Calculated properties

Within r2SCAN, the (110) surface of WVO4 in I41md (9.4 Å film) is found to have a work function Φ of 5.36 eV. Within PBEsol, the (100) surface of Ti2Ru in I4/mmm (7.6 Å film) is found to have a surface energy per unit area of 2.76 J m-2. The (100) surface of Pd2CuAl in I4/mmm (12.0 Å film) was studied in vdW-DF2 (remark: doubtful: it includes the strain energy of another functional's geometry), where its surface energy per unit area equals 1.10 J m-2. Ti10AuSb5 in C2 was studied in HSE06, where its electronic DOS in a window of about ±0.4 eV centered on the Fermi energy equals 0.537 states/eV per atom. NiCs4As2 in R-3m, #166 was studied in GAM, where its largest local magnetic moment (spin contribution) equals 0.837 μB. Within r²SCAN+rVV10, the point defect Vac_Pd× (site 5 of 5) in GaPd14Mn in P4/mmm, #123 (32 atoms per supercell) (remark: doubtful) is found to have a total spin moment per cell of 12.54 μB. The point defect Va_Mo× in MoWV6 in Amm2, #38 (32 atoms per supercell) was studied in HSE06, where its electronic DOS in a window of about ±0.4 eV centered on the Fermi energy equals 1.003 states/eV per atom. Within PBEsol, a slab model of the (100) surface of In2AgAu6 (approximately 9 Å thick) is found to have a work function Φ of 4.53 eV.